First-principles data

Task: estimate the r2SCAN result for lead replacing aluminum (Pb_Al) (site 2 of 4) in GaAl4BP6 (P1, triclinic) (1/8 substitution).
Answer: substitution energy 2.62 eV

Q: What does GFN1-xTB (tight binding) give for Ga2Al2PAs3 (Pmm2)?
A: The elastic Debye temperature is 322.4 K.

Task: estimate the PBEsol result for Zr3CoBi (P21/m).
Answer: density of states within about 0.2 eV of the Fermi level 0.837 states/eV per atom, shear modulus (Hill average) 44.87 GPa, Young's modulus (Hill average) 118.2 GPa, Poisson's ratio (Hill average) 0.317, longitudinal speed of sound in a polycrystal 4.380 km/s and transverse speed of sound in a polycrystal 2.267 km/s

Task: estimate the MACE-MPA-0 (machine-learned potential) result for Ti4Nb4Mo7Pb (Imma) (far pair).
Answer: interaction energy of the pair (negative for attraction) 0.770 eV

Task: estimate the LDA result for a (1 1 0)-oriented Hf2TiNi surface (P4/mmm, tetragonal) (slab thickness = 8.8 Å).
Answer: density of states within about 0.2 eV of the Fermi level 1.298 states/eV per atom

Task: estimate the r2SCAN result for Ti substituting for Ta in TaAs (I41md) (1 in 18) (remark: doubtful).
Answer: substitution energy -0.73 eV

Task: estimate the PBEsol result for a (0 0 1)-oriented Sc2Se3 surface (Fddd, orthorhombic) (slab thickness = 22.8 Å).
Answer: ionization energy 5.12 eV

Q: What does PBEsol give for gold replacing iridium (Au_Ir) in A15 V3Ir (1/8 substitution)?
A: The substitution energy is 1.62 eV.